According to DFT (PBEsol), the V$_\text{Ti}$ (q = 0) defect in TiNb$_{2}$TaC$_{4}$ [P2/m] (supercell size: 32 atoms) has a DOS near E$_{F}$ (about ±0.4 eV) of 0.291 states/eV per atom.
According to DFT (r2SCAN), a neutral Al vacancy (site 2 of 2) in dhcp Al [P63/mmc] (36-atom cell) has a mean outward NN displacement Δr around the defect of -0.025 Å and a maximum change in position of a host atom of 0.041 Å.
According to DFT (PBE), the Ga$_\text{Si}$ defect (site 1 of 2) in LuSi$_{2}$NbO$_{8}$ [I$\bar{4}$m2] (sublattice concentration 1/6) has a calculated largest spacing between adjacent energy levels near the Fermi level of 2.578 eV and a calculated highest occupied to lowest unoccupied eigenvalue gap of 0.000 eV.
At the DFT (PBEsol) level, a free-standing 2D crystal of 1T-titanium diselenide [P$\bar{3}$m1] (layer count 4) shows a DOS near E$_{F}$ (about ±0.2 eV) of 0.315 states/eV per atom.
At the DFT-LDA level, a free-standing 2D crystal of lead(II) oxide [Pmn2$_{1}$] (layer count 2) shows an ionisation energy of 4.94 eV.
According to DFT (PBE), the V$_\text{S}$ (q = 0) defect in Ge$_{2}$STe [Pm] (+0.8% biaxial epitaxial strain on (001) (ordered-phase indexing), 32-atom simulation cell) has a mean outward NN displacement Δr around the defect of -0.494 Å and a maximum change in position of a host atom of 1.649 Å.
According to DFT (r2SCAN), a free-standing 2D crystal of SnSSe (remark: doubtful) has an ionisation energy of 6.41 eV.
At the DFT (PBE) level, the (010) surface of WMo [Cmmm] (6.7 Å film) (remark: doubtful) shows a DOS near E$_{F}$ (about ±0.2 eV) of 0.886 states/eV per atom.
According to PET-OMAD-S (machine-learned potential), BaPtAs [P2$_{1}$3] has a volume of 25.2 Å3/atom.
At the DFT-LDA level, InBP$_{2}$ [R3m] shows a DOS near E$_{F}$ (about ±0.2 eV) of 0.101 states/eV per atom.
At the PET-OMAD-S (machine-learned potential) level, the (001) face of C49-titanium disilicide (5.3-Å-thick slab) shows a γ$_{surf}$ of 1.94 J m-2.
According to DFT (PBEsol), the V$_\text{N}$ (q = 0) defect in rock-salt zirconium nitride [Fm$\bar{3}$m] (supercell size: 32 atoms) has a mean outward NN displacement Δr around the defect of 0.052 Å and a maximum change in position of a host atom of 0.052 Å.